DFT results

ordered Cd₀.₅Zn₀.₅Al₀.₅In₁.₅O₄ in R3m, #160 | r2SCAN meta-GGA (remark: doubtful: the cell and its end members may not have kept one structure) | formation energy referenced to the R3m phases of CdZnIn₄O₈ and CdZnAl₄O₈ 59.78 meV/atom